Compound & System & Theory & Remark & Fermi contact term for ⁶⁹Ga [MHz] & Anisotropic part (A∥ − a_iso)/2 of the ⁶⁹Ga hyperfine interaction [MHz] \\
\hline
GaN & Li-O pair (Li_Ga–O_N), charge 0, spin 1/2, about Cs symmetry, nucleus: Ga with 4 N at 1.93 to 1.95 Å, 1.94 Å from the atom with the most spin & HSE06 & the isotropic part lacks core polarization & -99.0 & -1.00 \\